formula; symmetry; case; method; remark; result
monoclinic hafnium oxide; No. 14; Co_Hf center, charge -2, spin 3/2, about C1 symmetry, nucleus: O with 3 Hf at 2.09 to 2.17 Å and 1 Co at 2.29 Å, 2.29 Å from the atom with the most spin; r²SCAN on HSE06 geometries; -; "¹⁷O nuclear quadrupole coupling e²Qq/h -0.93 MHz; net spin within the atom's Voronoi cell 0.026 electrons"
α-quartz silica; No. 154; As_Si-H_i, charge +1, spin 1/2, about C1 symmetry, nucleus: O with 1 Si at 1.66 Å and 1 As at 1.71 Å, 1.71 Å from the atom with the most spin; r²SCAN on HSE06 geometries; this charge is never the stable one; "¹⁷O nuclear quadrupole coupling e²Qq/h -7.79 MHz; net spin within the atom's Voronoi cell 0.106 electrons"
ZnO (zinc oxide); -; As_O center, charge 0, spin 1/2, about Cs symmetry, nucleus: O with 4 Zn at 1.96 to 1.98 Å, 3.3 Å from the atom with the most spin, mean of 2 alike; r²SCAN on HSE06 geometries; -; "¹⁷O nuclear quadrupole coupling e²Qq/h -0.93 MHz; net spin within the atom's Voronoi cell 0.029 electrons"
α-alumina; -; Fe_Al center, charge +1, spin 1, about C1 symmetry, nucleus: O with 3 Al at 1.88 to 2.02 Å and 1 Fe at 1.90 Å, 1.9 Å from the atom with the most spin; r²SCAN on HSE06 geometries; -; "¹⁷O nuclear quadrupole coupling e²Qq/h -4.14 MHz; net spin within the atom's Voronoi cell 0.007 electrons"
monoclinic InGaZnO4 (IGZO); No. 10; Ga_i center, Ga and Zn ordered in rows, charge +2, spin 1/2, about Cs symmetry, nucleus: O with 2 Ga at 1.93 to 2.03 Å and 2 In at 2.27 Å, 3.07 Å from the atom with the most spin; r²SCAN on HSE06 geometries; this charge is never the stable one; "¹⁷O nuclear quadrupole coupling e²Qq/h -1.90 MHz; net spin within the atom's Voronoi cell 0.068 electrons"
β-gallium oxide; -; C_i center, charge +3, spin 1/2, about Cs symmetry, nucleus: O with 1 C at 1.35 Å and 1 Ga at 1.96 Å, 1.35 Å from the atom with the most spin; r²SCAN on HSE06 geometries; this charge is never the stable one; "¹⁷O nuclear quadrupole coupling e²Qq/h -7.15 MHz; net spin within the atom's Voronoi cell 0.061 electrons"
anatase titanium dioxide; No. 141; N_O-H_i, charge +1, spin 1/2, about Cs symmetry, nucleus: O with 3 Ti at 1.83 to 2.01 Å, 4.28 Å from the atom with the most spin; r²SCAN on HSE06 geometries; this charge is never the stable one; "¹⁷O nuclear quadrupole coupling e²Qq/h 1.27 MHz; net spin within the atom's Voronoi cell 0.019 electrons"
tetragonal strontium titanate; No. 140; V_Ti center, charge -1, spin 1/2, about C1 symmetry, nucleus: O with 1 O at 1.32 Å and 2 Sr at 2.49 to 2.50 Å, part of the defect and with the most spin; r²SCAN on HSE06 geometries; "this charge is never the stable one; the state is in doubt; some of the distortion may be the host's own"; "¹⁷O nuclear quadrupole coupling e²Qq/h 16.0 MHz; net spin within the atom's Voronoi cell 0.497 electrons"
monoclinic zirconia; No. 14; La_Zr center, charge +1, spin 1, about C1 symmetry, nucleus: O with 1 O at 2.11 Å and 4 Zr at 2.22 to 2.45 Å, 2.11 Å from the atom with the most spin; r²SCAN on HSE06 geometries; a lower, rearranged state exists; "¹⁷O nuclear quadrupole coupling e²Qq/h -6.57 MHz; net spin within the atom's Voronoi cell 0.424 electrons"
hexagonal lanthanum oxide; No. 164; V_La center, charge 0, spin 1/2, about C1 symmetry, nucleus: O with 1 O at 1.33 Å and 5 La at 2.78 to 2.91 Å, 1.33 Å from the atom with the most spin; r²SCAN on HSE06 geometries; "a lower, rearranged state exists; the state is in doubt; the sign means little, as η is near 1"; ¹⁷O nuclear quadrupole coupling e²Qq/h -13.9 MHz